formula & system & method & remark & E_opt(0 → -1) above EV of 4H-SiC [eV] & energy gained by relaxing the defect in charge state -1 from the geometry of charge state 0 [eV] & E_opt(-1 → 0) above EV of 4H-SiC [eV] & energy gained by relaxing the defect in charge state 0 from the geometry of charge state -1 [eV] & mass-weighted distortion ΔQ (0/-1) [amu^½ Å] \\
\hline
interstitial H near the interface of SiO2 on 4H-SiC(11-20) & 1.8 Å into the amorphous SiO2 from interface 1, bonded to 1 O at charge +1, bonded to 1 O at charge -1 & HSE06 & one site in one model; a metastable level; the H stays a proton, with its electrons on the stack's own atoms; this method missed its lab check & 2.23 & 0.76 & 0.81 & 0.66 & 1.6 \\